Simulation summary

compound  system  functional  remark  300 K thermal resistivity rise due to defects [m K/kW]
beta-silicon nitride  Zn interstitial (Zn_{i}), charge state +2, free-carrier scattering neglected, defect concentration 1 × 10²⁰ cm⁻³, directionally averaged  PBEsol (partly with r2SCAN force constants) + T-matrix and Boltzmann transport  the same calculation in r2SCAN missed its lab check on dopants that give free carriers; the defect's scattering is probably a little low; this method makes the pure crystal's conductivity far too high; rough, as an atom is too loosely held to be harmonic  3.4